{"compound": "trigonal ZnPt₂Ge₂", "space_group": "P3̄m1, No. 164", "method": "HISS+SOC", "cell volume per atom [Å^3/atom]": 16.6}